When the (100) face of BiTaTe4 in Pmn2_1 (7.8 Å thick layer) is calculated with DFT-PBEsol, the ionization potential (IP) is 4.8 eV. Measurements on GaTe (C2/m) find an ionisation energy of 4.95 eV. We ran PBE+D3 on a 2D slab of hexagonal GaTe in P6_3/mmc (1 monolayer) and found that its ionization potential (IP) is 5.2 eV. We ran DFT-PBE on the (001) face of scheelite-type AgReO4 (8.7 Å thick layer) and found that its ionization potential (IP) is 7.5 eV. When the (10-10) surface of wurtzite InN in P63mc (12.4 Å film) is calculated with MS2, the ionization potential (IP) is 5.2 eV. When a 2D slab of BiNbS2Se2 in Pm (2L) is calculated with DFT-HSE06 (remark: doubtful), the ionization potential (IP) is 5.7 eV. We ran RPBE on a sheet of Hf2SnS5O (remark: doubtful) and found that its ionization potential (IP) is 6.2 eV. We ran DFT-HSE06 on a 2D slab of ordered In0.5Ga0.5Te in Pm (1 monolayer) and found that its ionization potential (IP) is 5.8 eV. We ran LAK on a 2D slab of MgSn3O4 in Amm2 (1 monolayer) (remark: doubtful) and found that its ionization potential (IP) is 5.6 eV.